Crystal	System	Method	Remark	Result
Si	silver at a substitutional site next to hydrogen in an interstitial position (Ag_Si–H_i), net spin 1 μB at charge +1 and 2 μB at charge 0	HISS	the spin is unsure	ΔQ in the one-dimensional configuration coordinate diagram (+1/0) 2.18 amu^½ Å; max. atomic displacement, +1/0 0.16 Å
C migration toward the Al/Sc-terminated (111) face of Al3Sc from just beneath it	1.1 C atoms/nm², from its most stable site up to 2.15 Å deep to that on the surface	rev-vdW-DF2	not checked against measurements	energy barrier for the entire pathway, neglecting zero-point vibrational energy 1.20 eV; ZPE-corrected barrier minus uncorrected barrier -0.03 eV; attempt frequency ν0 (T = 300 °C) 9e+12 s⁻¹
Al in fcc Rh at the Σ = 11 symmetric tilt boundary, GB plane (113), rotation axis [1-10]	one solute atom per 0.84 nm²	DFT (r2SCAN)	only its sign was checked against measurements	change in ideal work of separation per segregant atom, Rice-Wang thermodynamic model, segregant at its most favourable site on either fracture surface (negative if embrittling) -0.12 eV; change in the Griffith work of interfacial separation due to the solute (most stable site on either fracture surface) -0.02 J/m^2
gaseous GeMe2Et⁻	singlet, anion of: ethyldimethylgermanium	ωB97X-D3(BJ)	-	distance from central Ge to ligand C 2.042 Å; angle C-Ge-C 96 degrees